crystal, symmetry, functional, electron effective mass [m₀]
cubic Sb2Si2O7, "Fd-3m, cubic", r2SCAN, 0.39